Calculated properties

We ran HSE06-D3(BJ)//r2SCAN+rVV10 on the etch step *AlCl + HCl(g) → *AlCl-Cl + H (on 1 O) (HCl splitting its H-Cl bond; once the site has reacted with 1 HCl) on bare α-Al2O3(1-102) (1.22 nm² cell) (remark: not checked against measurements; other bonds change too) and found that its reaction energy (from the separated reactants to the product) is -1.38 eV.

When the etch step *NiBr + *Br → NiBr2(g) (the Ni is an adatom, and takes Br from the terrace) on NiAl(110) with 4.3 Br per nm² on its terrace (surface unit cell of 0.92 nm²) is calculated with RPBE//r2SCAN+rVV10 (remark: not checked against measurements; a structure isn't fully relaxed), the reaction energy (to the adsorbed products, before desorption) is -0.01 eV.

When the elementary step Al(C2H5)Cl* + * → AlCl* + C2H5* on Al-terminated Ni2Al3(10-11) is calculated with optB88-vdW//rev-vdW-DF2 (remark: this method puts whole depositions too far uphill), the reaction energy (each species adsorbed separately) is -0.44 eV.

When the reaction HCOOH* → CHOH* + O* on Ru(0001) precovered with 2.5 acac per nm² (1.59 nm² cell, acac: acetylacetonate) is calculated with RPBE//rev-vdW-DF2 (remark: not checked against measurements), the reaction energy (each species adsorbed separately) is -0.77 eV.

When the reaction Al(N(CH3)2)(EtCp)* → Al(EtCp)* + N(CH3)2* on Al/Ru-terminated RuAl(110) is calculated with optB88-vdW//rev-vdW-DF2 (remark: this method puts whole depositions too far uphill; an adsorbate's ring lies on the surface, and has nearly left its metal), the reaction energy (each species adsorbed separately) is 0.36 eV.

When the etch step *InCl2 + HCl(g) → *InCl2-Cl + H (on 1 O) (HCl splitting its H-Cl bond; once the site has reacted with 2 HCl) on clean (111) face of In2O3 in the bixbyite structure (1.78 nm² supercell) is calculated with RPBE//r2SCAN+rVV10 (remark: not checked against measurements; other bonds change too; the product isn't quite the equation's; the reference surface relaxed to a lower form), the reaction energy (from the separated reactants to the product) is -0.55 eV.

We ran r2SCAN+rVV10//rev-vdW-DF2 on the reaction Mo(C6H6)2* → Mo(cyclo[CCHCHCHCHCH])(C6H6)* + H* on Mo/Si-terminated tetragonal MoSi2(110) (remark: this method puts whole depositions too far uphill) and found that its reaction energy (each species adsorbed separately) is -1.85 eV.

We ran rev-vdW-DF2 on the dissociation of adsorbed CH3C(O)2CHC(CH2)O into adsorbed CH3C(O)2CHC(CH)O and H on Rh(100) (remark: not checked against measurements) and found that its reaction energy (each species adsorbed separately) is 0.29 eV.

We ran rev-vdW-DF2 on the decomposition of Ti(CH3)* into Ti(CH2)* and H* over Si/Ti-terminated TiSi2(131) in the C54 phase (lattice constants ordered a < b < c) (remark: this method puts whole depositions too far uphill) and found that its reaction energy (each species adsorbed separately) is 0.50 eV.

When the surface reaction CHCHC* → CHC* + CH* on θ-phase CuAl2(101) (Al/Cu termination) is calculated with RPBE//rev-vdW-DF2 (remark: not checked against measurements), the reaction energy (each species adsorbed separately) is 1.13 eV.

When the reaction Cl* + H* → HCl(g) (recombinative desorption) at two bonded surface atoms (In-Cl and P-H) on otherwise clean InP(110) (1.47 nm² cell) is calculated with r2SCAN+rVV10 (remark: not checked against measurements), the reaction energy (to the separated products) is 1.53 eV, the reaction energy (to the adsorbed products, before desorption) is 1.16 eV and the desorption energy of the gaseous product is 0.36 eV.

When the reaction CH3CH(CH3)NH* → CH3CH(CH3)N* + H* on Al/Cu-terminated η2-CuAl(001) (axes b < c < a) is calculated with rev-vdW-DF2 (remark: not checked against measurements), the reaction energy (each species adsorbed separately) is 0.75 eV.

We ran optB88-vdW//rev-vdW-DF2 on the elementary step N2H4* → NH2NH* + H* on NH-covered Mo(321) with 12.6 preadsorbed NH per nm² (1.11 nm² surface supercell) (remark: not checked against measurements) and found that its reaction energy (each species adsorbed separately) is -1.15 eV.

When the reaction N-H* + Ti(NMe2)4 → N-Ti(NMe2)3* + HNMe2 (first ligand exchange) on AlN(10-10) passivated with one NH2 group per top-layer Al and one H atom per top-layer N (0.93 nm² surface cell) is calculated with RPBE//r2SCAN+rVV10 (remark: not checked against measurements; other bonds change too), the reaction energy (from the separated reactants to the separated products) is 1.59 eV, the reaction energy (from the separated reactants to the adsorbed products, before desorption) is 1.91 eV and the desorption energy of the gaseous product is -0.33 eV.

When conversion of the ring species cyclo[CH2CH2CH2CH2CH2CH2CHCH]* to cyclo[CH2CH2CH2CHCH2CH2CHCH]* with release of H* onto Ir(100) is calculated with RPBE//rev-vdW-DF2 (remark: not checked against measurements), the reaction energy (each species adsorbed separately) is 0.45 eV.

We ran r2SCAN+rVV10//rev-vdW-DF2 on SiHCl3* → SiHCl2* + Cl* on Br-precovered, Si-terminated Mo3Si(110) (7.4 Br/nm²) (1.35 nm² surface supercell) (remark: not checked against measurements; an adsorbed state may be short-lived) and found that its reaction energy (each species adsorbed separately) is 1.80 eV.

When the Al(CH3)–H bond-breaking step AlH(CH3)* → Al(CH3)* + H* on Al-terminated D023-ZrAl3(110) is calculated with r2SCAN+rVV10//rev-vdW-DF2 (remark: this method puts whole depositions too far uphill), the reaction energy (each species adsorbed separately) is 0.00 eV.

We ran HSE06-D3(BJ)//r2SCAN+rVV10 on the etch step (*GeH)(*Si)2SiH + F2(g) → (*Si)2SiHF + *GeHF (F2 breaking the Si-Ge dimer bond) on H-covered Si0.5Ge0.5(100) surface (2×1, 1 H on each dimer atom) (Si site with initial bond lengths Si–H 1.49 Å, Si–Si 2.35 and 2.36 Å, Si–Ge 2.46 Å, cleavage of the 2.46 Å bond, 1.22 nm² surface cell) (remark: not checked against measurements; one random arrangement of the alloy) and found that its reaction energy (from the separated reactants to the product) is -6.91 eV.

We ran rev-vdW-DF2 on the dissociation of adsorbed Al(CH3)Cl into adsorbed Al(CH3) and Cl on Ni(111) (remark: this method puts whole depositions too far uphill) and found that its reaction energy (each species adsorbed separately) is -0.22 eV.

When the reaction HfH(cyclo[CCHCHCHCH])CpCl* → HfH(cyclo[CCHCHCHCH])(Cp)* + Cl* on Hf/N-terminated HfN(100) is calculated with RPBE//rev-vdW-DF2 (remark: this method puts whole depositions too far uphill), the reaction energy (each species adsorbed separately) is -0.24 eV.

We ran rev-vdW-DF2 on the reaction Pt(CH2CHCH2)(CH2CHCH)* → Pt(CH2CHCH2)* + CH2CHCH* on Pt(111) (remark: this method puts whole depositions too far uphill) and found that its reaction energy (each species adsorbed separately) is -0.10 eV.

We ran rev-vdW-DF2//r2SCAN+rVV10 on the etch step (*Ge)SiCl3 → *GeCl + SiCl2(g) (SiCl2 leaving) on H/Ge(111) at a coverage of one H on every top-layer Ge atom (1.25 nm² supercell) (remark: r2SCAN+rVV10 missed its lab check on desorption) and found that its reaction energy (to the separated products) is 2.01 eV.

We ran rev-vdW-DF2 on SiCl2CH3* → SiClCH3* + Cl* on Co/Si-terminated CoSi2(110) (remark: not checked against measurements) and found that its reaction energy (each species adsorbed separately) is 0.01 eV.

We ran RPBE//r2SCAN+rVV10 on the etch step *TaOF + *F → TaOF2(g) (the Ta is an adatom, and takes F from the terrace) on Ta(110) whose terrace holds 7.3 F atoms per nm² (surface unit cell of 1.23 nm²) (remark: not checked against measurements) and found that its reaction energy (to the adsorbed products, before desorption) is 0.18 eV.

When the reaction SiH(NMe2)3 → SiH(NMe2)2* + NMe2* (dissociative adsorption) on clean amorphous InGaZnO4 surface (1.16 nm² surface cell) is calculated with r2SCAN+rVV10 (remark: not checked against measurements; one patch of a glass that a learned potential made), the reaction energy (from the separated reactants to the product) is -1.76 eV and the reaction energy (from the separated reactants to the product, at the best site found) is -3.70 eV.

We ran RPBE//rev-vdW-DF2 on the reaction Ti(CH3)(Cp)* → Ti(Cp)* + CH3* on Si/Ti-terminated Ti5Si3(0001) (remark: this method puts whole depositions too far uphill; the program warned about an electronic state) and found that its reaction energy (each species adsorbed separately) is -1.29 eV.

When the ligand transfer F* + BCl3 → Cl* + BFCl2, which hands Cl to a top Hf atom (originally bonded to 6 F; already with 2 Cl in place of as many F) on (100) HfF4 (surface unit cell of 1.52 nm²) is calculated with rev-vdW-DF2//r2SCAN+rVV10 (remark: not checked against measurements; other bonds change too), the reaction energy (from the separated reactants to the separated products) is 0.33 eV, the reaction energy (from the separated reactants to the adsorbed products, before desorption) is -0.16 eV and the desorption energy of the gaseous product is 0.49 eV.

When the etch step F2(g) → F (on a further H) + F (on a further N), with the surface's N-H parted, which frees HF (the first reaction of F2 near the Si-N back bond of (*N)3SiF) on amorphous Si3N4 with 4.3 F and 4.3 NH per nm² (near the site: one N that starts bonded to Si at 1.74, Si at 1.77 and Si at 1.79 Å, 1.16 nm² cell) is calculated with HSE06-D3(BJ)//r2SCAN+rVV10 (remark: not checked against measurements; its edge-sharing tetrahedra may be unusually reactive; one patch of a glass that a learned potential made; one site of one small amorphous model; the surface is metastable, as it has a lower form), the reaction energy (from the separated reactants to the product) is -1.95 eV.

When the reaction ZrCp2Cl2* + SiI3* → ZrCp2Cl* + SiClI3* on Si-terminated ZrSi2(021) (axes c < a < b) is calculated with r2SCAN+rVV10//rev-vdW-DF2 (remark: this method puts whole depositions too far uphill), the reaction energy (each species adsorbed separately) is 1.45 eV.

We ran HSE06-D3(BJ)//r2SCAN+rVV10 on the etch step (*Si)3CH + Cl(g) → (*Si)3C• + HCl(g) (Cl• taking H) on 4H-SiC(000-1) with every top-layer C atom bearing a single H (surface unit cell of 0.98 nm²) (remark: not checked against measurements; on the hexagonally stacked one of this polytype's two terraces; without the halogen atom's spin-orbit coupling) and found that its reaction energy (from the separated reactants to the separated products) is -0.10 eV.

When the etch step (*NH)2(*O)Si(OH) + H2O(g) → (*NH)(*O)Si(OH)2 + *NH2 (H2O breaking the Si-N back bond, with a neighbouring group of the surface as the proton's relay) on amorphous Si2N2O surface bearing 1.7 NH2 groups, 3.4 OH groups and 3.4 NH groups per square nanometer (reacting Si: initial d(Si-O) = 1.62, 1.66 Å, d(Si-N) = 1.70, 1.73 Å, 1.73 Å bond broken, 1.18 nm² supercell) is calculated with HSE06-D3(BJ)//r2SCAN+rVV10 (remark: not checked against measurements; its edge-sharing tetrahedra may be unusually reactive; one patch of a glass that a learned potential made; one site of one small amorphous model; the surface is metastable, as it has a lower form), the reaction energy (from the separated reactants to the product) is -0.71 eV.

When SiH3Cl* → SiH3* + Cl* on Br-precovered, Si-terminated NbSi2(10-12) (6.5 Br/nm²) (1.53 nm² surface supercell) is calculated with optB88-vdW//rev-vdW-DF2 (remark: not checked against measurements; the surface itself rearranges), the reaction energy (each species adsorbed separately) is 0.23 eV.